Computed values

With GGA-PBEsol, we obtain for YSc2In2N5 (P1) a formation enthalpy of -1.08 eV atom⁻¹.
With GGA-PBEsol, we obtain for ScAlO3 (Cm) a calculated energy gap of 3.98 eV.